First-principles data

Compound	Space group	System	Functional	Remark	Result
low quartz (SiO2)	-	As substitutional on Si adjacent to an interstitial H atom, total magnetic moment 1 μB for q = +1 and 0 μB for q = 0, metastable configuration at q = 0	DD-r2SCAN	one charge is never the lowest (negative U); such values missed their lab check	relaxation energy (charge +1, from the geometry of charge 0) 1.75 eV; Huang Rhys factor (charge +1, from the geometry of charge 0) 60; effective phonon energy (charge +1, along the +1/0 configuration coordinate) 25 meV; relaxation energy (charge 0, from the geometry of charge +1) 2.10 eV; Huang Rhys factor (charge 0, from the geometry of charge +1) 81; effective phonon energy (charge 0, along the +1/0 configuration coordinate) 23 meV
β-Ga2O3	C2/m	Cr on Ga's site, on the Ga site with 4 O neighbours at a mean 1.84 Å, net spin 0 μB at charge +3 and 1 μB at charge +2	HSE	such values missed their lab check	relaxation energy (charge +3, from the geometry of charge +2) 1.11 eV; Huang Rhys factor (charge +3, from the geometry of charge +2) 24; effective phonon energy (charge +3, along the +3/+2 configuration coordinate) 39 meV; relaxation energy (charge +2, from the geometry of charge +3) 1.18 eV; Huang Rhys factor (charge +2, from the geometry of charge +3) 26; effective phonon energy (charge +2, along the +3/+2 configuration coordinate) 40 meV
3C-SiC	F-43m	vacancy of Si, net spin 1 μB at charge +1 and 0 μB at charge 0	r²SCAN	the same atoms are lower as another defect; may be a broken-symmetry spin state; the spin is unsure; one charge would lose its carrier to a band; depends on the cell's size; from an extrapolated curve; such values missed their lab check	relaxation energy (charge +1, from the geometry of charge 0) 0.12 eV; Huang Rhys factor (charge +1, from the geometry of charge 0) 1.3
β-Si3N4	P63/m	interstitial H, net spin 0 μB at charge +1 and 1 μB at charge 0, in a metastable form at charge +1	HISS	a lower electronic state was found; one charge is never the lowest (negative U); from an extrapolated curve; such values missed their lab check	relaxation energy (charge 0, from the geometry of charge +1) 2.77 eV